First-principles data

| Crystal | Case | Functional | Remark | Result |
|---|---|---|---|---|
| OH-terminated α-cristobalite SiO2(101), 4.9 single SiOH/nm² | reaction O-AlMe2* + N2O → O-AlMe(OMe)* + N2 (oxidant's insertion; following O-H* + AlMe3 → O-AlMe2* + CH4; the grafted Al is bonded to one O and one OH of the surface), cell cross-section 1.63 nm² parallel to the surface | r²SCAN+rVV10 | not checked against measurements | activation energy from the adsorbed state 1.69 eV; apparent activation energy (TS relative to the separated reactants) 1.37 eV; reverse barrier from the adsorbed products 5.05 eV; overall energy barrier including desorption (largest rise from any state to a later one) 1.69 eV |
| Si(100)-(2×1), with one Cl on each dimer atom | etch step (*Si)SiCl3 + Cl(g) → *Si• + SiCl4(g) (Cl• breaking the last Si-Si back bond; once the site has reacted with 2 Cl2), 1.18 nm² cell | rev-vdW-DF2//r²SCAN+rVV10 | r2SCAN+rVV10 missed its lab check on barriers; includes the strain of a crowded layer; semilocal DFT tends to lower or remove radicals' barriers | activation energy from the adsorbed state 0.34 eV |